DFT results

According to DFT (r2SCAN), Mg2CdZnSe4 (Pmm2, No. 25) has a highest phonon frequency at q = 0 for the cell used in the calculation of 293.8 cm-1.

At the PET-MAD-S 1.6 (machine-learned potential) level, Hg2SSe (P-4m2) shows a highest phonon frequency at q = 0 for the cell used in the calculation of 252.0 cm-1.

At the DFT (PBEsol) level, Zr2N2Se (C2/m) shows a highest phonon frequency at q = 0 for the cell used in the calculation of 661.4 cm-1.

According to DFT (r2SCAN), CsRb5Au2Br4 (C2/m, No. 12) has a highest phonon frequency at q = 0 for the cell used in the calculation of 90.44 cm-1 and a ΔH_mix relative to Rb3AuBr2 (Immm) and Cs3AuBr2 (Immm) of 2.492 meV per atom.

At the DFT (PBEsol) level, SrSn4SeS4 (Imm2, No. 44) shows a highest phonon frequency at q = 0 for the cell used in the calculation of 234.7 cm-1.

At the hybrid DFT (HSE06) level, Rh2As2SeS (P2_1, No. 4) shows a highest phonon frequency at q = 0 for the cell used in the calculation of 379.8 cm-1 and a ΔH_mix relative to RhAsS (P213) and RhAsSe (P213) of 12.62 meV per atom.

According to DFT (r2SCAN), ordered InAs0.75P0.25 (Cm, No. 8) has a highest phonon frequency at q = 0 for the cell used in the calculation of 301.7 cm-1.

At the r2SCAN+D3(BJ) level, Po3TeSe8 (P2/m, No. 10) shows a highest phonon frequency at q = 0 for the cell used in the calculation of 209.2 cm-1 and a ΔH_mix relative to TeSe2 (R-3m) and PoSe2 (R-3m) of 2.036 meV per atom.

According to SevenNet-l3i5 (machine-learned potential), WNb (P21/m) has a highest phonon frequency at q = 0 for the cell used in the calculation of 222.5 cm-1.

At the DFT (r2SCAN) level, RbSnBr3 (R-3c, No. 167) shows a highest phonon frequency at q = 0 for the cell used in the calculation of 151.5 cm-1.

At the DFT (PBEsol) level, SrTiO3 (Pnma, No. 62) (on the lattice of CaTiO3) shows a highest phonon frequency at q = 0 for the cell used in the calculation of 900.4 cm-1.

At the hybrid DFT (HSE06) level, MgCd3S4 (I-42m) shows a highest phonon frequency at q = 0 for the cell used in the calculation of 335.9 cm-1.

At the DFT (r2SCAN) level, CuHg2GaTeSe2S (P1, No. 1) shows a highest phonon frequency at q = 0 for the cell used in the calculation of 290.8 cm-1 and a ΔH_mix relative to CuHg2GaTe3S (Cm) and CuHg2GaSe3S (Cm) of 8.494 meV per atom.

According to MACE-MPA-0 (machine-learned potential), La4SnPb3O4 (I4mm, No. 107) has a highest phonon frequency at q = 0 for the cell used in the calculation of 454.7 cm-1 and a ΔH_mix relative to LaSnO (P4/nmm) and LaPbO (P4/nmm) of 2.043 meV per atom.

At the hybrid DFT (HSE06) level, Ba5SrO2S4 (C2/m) shows a highest phonon frequency at q = 0 for the cell used in the calculation of 308.4 cm-1 and a ΔH_mix relative to Ba3OS2 (P-3m1) and Sr3OS2 (P-3m1) of 0.388 meV per atom.

At the MACE-MPA-0 (machine-learned potential) level, ordered Hf1.5Zr0.5Sb (C2/m, No. 12) shows a highest phonon frequency at q = 0 for the cell used in the calculation of 211.7 cm-1 and a ΔH_mix relative to Zr2Sb (I4/mmm) and Hf2Sb (I4/mmm) of 18.74 meV per atom.